Formula & Case & Method & Remark & Result \\
\hline
near-interfacial N_i defect in an a-SiO$_2$/a-InGaZnO$_4$ stack & 1.8 Å into the amorphous InGaZnO4 from interface 2, bonded to 1 Ga + 2 O at charge +3, bonded to 1 In + 1 O + 1 Si + 1 Zn at charge -1 & TASK & one site in one model; the same calculation in HSE06 missed its lab check & (+1/0) charge transition level above the VBM of amorphous InGaZnO$_4$ 1.32 eV \\
near-interface C_O plus H in an a-Al$_2$O$_3$/a-InGaZnO$_4$ stack & 6.3 Å into the a-InGaZnO$_4$ from interface 2 & TASK & one site in one model; the glass itself may hold the carrier; the passivant doesn't stay bonded at the defect; the defect moves or rebonds away from this site; includes a wider rearrangement of the stack; an unsure charge correction; its depth differs with its charge; the same calculation in HSE06 missed its lab check & (+7/+1) charge transition level above the VBM of amorphous InGaZnO$_4$ 2.46 eV \\
C on O's site with added F near the interface of amorphous HfO2 on amorphous InGaZnO4 & 0.9 Å into the amorphous InGaZnO4 from interface 1 & HSE06 & one site in one model; one charge is only metastable; the glass itself may hold the carrier; includes a wider rearrangement of the stack; this method missed its lab check & (0/-1) charge transition level above the VBM of amorphous InGaZnO$_4$ 3.37 eV \\